Simulation summary

r²SCAN+U and HSE06 predicts that CaFeSn(PO4)3 (No. 161) has a static dielectric constant of 8.2.